{"formula": "AgCoRhF6", "sg": "P4_2nm", "xc": "PBE+U", "enthalpy of formation [eV/atom]": -1.85}